Calculated properties

[CCSD(T)//ωB97X-D3(BJ)] production of NCO⁻ plus As(NCO)2 by dissociative attachment of a free electron to vapor-phase As(NCO)3 (remark: not checked against measurements): thermochemical threshold energy at 0 K = -0.24 eV
[ωB97M-V//ωB97X-D3(BJ)] gas-phase ion-pair formation e⁻ + HfF2(NMe2)2 → HfF2(NMe2)⁻ + NMe2⁺ (rearranged) + e⁻ (remark: not checked against measurements): thermochemical threshold energy at 0 K = 9.07 eV
[r²SCAN-D4//ωB97X-D3(BJ)] the gas-phase ion-pair formation e⁻ + SiBr(NMe2)3 → SiBr(NMe2)2⁻ + NMe2⁺ (rearranged) + e⁻ (remark: not checked against measurements): thermochemical threshold energy at 0 K = 8.17 eV
[CCSD(T)//ωB97X-D3(BJ)] gas-phase dissociative ionization e⁻ + LaH(NMe2)2 → La(NMe2)2⁺ + H + 2 e⁻ (remark: not checked against measurements): thermochemical threshold energy at 0 K = 7.48 eV
[CCSD(T)//ωB97X-D3(BJ)] gas-phase dissociative ionization e⁻ + Zr(OEt)2 → Zr(OEt) + OEt⁺ (rearranged) + 2 e⁻ (remark: not checked against measurements; a ground state's spin is unsure): thermochemical threshold energy at 0 K = 11.25 eV
[ωB97M-V//ωB97X-D3(BJ)] the gas-phase dissociative electron attachment e⁻ + PtCpMe3 → PtCpMe2⁻ + CH3 (remark: not checked against measurements): thermochemical threshold energy at 0 K = 0.60 eV
[CCSD(T)//ωB97X-D3(BJ)] gas-phase dissociative electron attachment e⁻ + HfCl2(OiPr) → HfCl2 + OiPr⁻ (remark: not checked against measurements; spin-contaminated): thermochemical threshold energy at 0 K = 3.56 eV
[r²SCAN-D4//ωB97X-D3(BJ)] the gas-phase ion-pair formation e⁻ + Hf(NH2)2(NMe2) → Hf(NH2)2⁻ + NMe2⁺ (rearranged) + e⁻ (remark: not checked against measurements): thermochemical threshold energy at 0 K = 9.67 eV